We ran TASK on C on Si's site near the interface of nitrided SiO2 on the polar faces of 4H-SiC (0.7 Å into the 4H-SiC from interface 1, the Si face, (0001), of 4H-SiC against nitrided SiO2, at a site bonded to 3 C + 1 N) (remark: one site in one model; one charge is only metastable; the same calculation in HSE06 missed its lab check) and found that its ε(+2/+1) − E_VBM, 4H-SiC is -0.61 eV.
When an O vacancy with added H near the interface of Al₂O₃ on the (0001) face of 4H-SiC (0.8 Å into the amorphous Al2O3 from interface 1, the Si face, (0001), of 4H-SiC against Al2O3) is calculated with r²SCAN (remark: one site in one model; one charge is only metastable; the glass itself may hold the carrier; the same calculation in HSE06 missed its lab check), the ε(+1/0) − E_VBM, 4H-SiC is 2.87 eV.